Computed values

formula & system & functional & remark & common logarithm of the forward reaction rate coefficient (per second, from the adsorbed state) at 250 °C \\
\hline
a-Si3N4 with 4.3 NH2/nm² and 4.3 NH/nm² & reaction N-H* + HfCp2Cl2 → N-Hf(C5H5)Cl2* + CpH (HfCp2Cl2 = dichlorobis(cyclopentadienyl)hafnium), 1.16 nm² cell, gas at 10 Pa & transition-state theory on rev-vdW-DF2//r2SCAN+rVV10 & this method missed its lab check on sticking probabilities; a higher saddle may lie on the way; its edge-sharing tetrahedra may be unusually reactive; one patch of a glass that a learned potential made; the adsorbed and transition states count from slightly different forms of the surface; the slab has a lower form; with estimated vibrations & -4.1 \\
methyl-functionalized amorphous SiO2 (model of SiOCH) with 2.8 Si-CH3/nm² and 1.4 OH/nm² & reaction PhCOOH → C7H5O2* + H* (by O-H scission, opening one of the surface's Si-O bonds; PhCOOH = benzoic acid), 1.45 nm² cell, gas at 10 Pa & transition-state theory on HSE06-D3(BJ)//r2SCAN+rVV10 & r2SCAN+rVV10 missed its lab check on sticking probabilities; one patch of a glass that a learned potential made; the slab may have a lower form; with estimated vibrations & -4.5 \\
amorphous HfO2 surface with an OH density of 6.7 nm⁻² & reaction O-H* + HfCp2Cl2 → O-Hf(C5H5)Cl2* + CpH (HfCp2Cl2 = dichlorobis(cyclopentadienyl)hafnium) at a full inhibitor layer of aniline (bound by aniline + OH* → C6H6N* + H2O; 4.2 per nm²), less one molecule per cell,, 1.19 nm² cell, gas at 10 Pa & transition-state theory on ωB97M-V//r2SCAN+rVV10 & not checked against measurements; from a constrained structure, not a true saddle; one patch of a glass that a learned potential made; with estimated vibrations & -11.7 \\
amorphous Al2O3 with 7.2 OH per nm² & reaction O-[C3H9Si]* + Ru(EtCp)2 → O-Ru(EtCp)* + [C3H9Si]EtCp (Ru(EtCp)2 = bis(ethylcyclopentadienyl)ruthenium) at a full inhibitor layer of (dimethylamino)trimethylsilane (bound by SiMe3(NMe2) + H* → SiC3H9* + C2H7N; 2.7 per nm²), less one molecule per cell,, 1.11 nm² cell, gas at 10 Pa & transition-state theory on rev-vdW-DF2//r2SCAN+rVV10 & not checked against measurements; one patch of a glass that a learned potential made; the slab has a lower form; with estimated vibrations & -22.1 \\